First-principles data

SnCa$_{3}$Te$_{4}$ (Cmmm); r2SCAN+rVV10; volume 32.2 Å³ per atom
Sn$_{2}$Rh$_{3}$Sc (P-3m1); r2SCAN; volume 16.7 Å³ per atom
V$_{2}$CeSrO$_{8}$ (I-4m2); r2SCAN; volume 14.4 Å³ per atom
Zn$_{2}$HgTl$_{2}$I$_{6}$ (P-1); r2SCAN+rVV10; volume 37.4 Å³ per atom